First-principles data

1. RhNb2O7 (space group P1): r2SCAN+rVV10 magnetization M 0.0 μ_B/atom
2. iron molybdenum oxide FeMoO3 (space group #2): r2SCAN+U D_calc 5.85 g/cm3, E_compound − E_competing phases 71 meV atom⁻¹
3. BaMnIn3 (space group Pm-3m): DFT-r2SCAN heat of formation -0.3 eV per atom
4. cobalt nickel silicide Co3NiSi8 (space group #221): DFT-r2SCAN magnetization M 0.0 μ_B/atom
5. GeSb2Se6 (space group #8): r2SCAN+rVV10 D_calc 5.37 g/cm3, E_compound − E_competing phases 42 meV atom⁻¹, cohesive energy Ec 3.09 eV per atom
6. vanadium manganese carbide VMnC (space group #123), (110) surface plane: DFT-r2SCAN surface energy σ 1.8 J m-2
7. Ru-Ir compound RuIr11 (space group #65): DFT-r2SCAN K0 376 GPa
8. AsF6B (space group #4): r2SCAN+rVV10 D_calc 2.98 g/cm3, E_compound − E_competing phases 7 meV atom⁻¹, cohesive energy Ec 4.48 eV per atom
9. zinc nickel iron oxide ZnNiFe4O8 (space group #216): r2SCAN+U shear modulus μ 60 GPa, Young's modulus (Y) 162 GPa
10. hafnium vanadium iron carbide HfVFeC (space group #99): DFT-r2SCAN (remark: the magnetic order is undecided) maximum magnetic moment on an individual atom 2.70 μB, magnetisation μ0M 0.15 T, spin polarization ratio at the Fermi energy (absolute value) 6 %
11. molybdenum telluride Mo4Te3 (space group #12): r2SCAN+rVV10 V/N 24 Å³/atom
12. strontium calcium silver fluoride SrCaAgF5 (space group #71): DFT-r2SCAN V/N 15 Å³/atom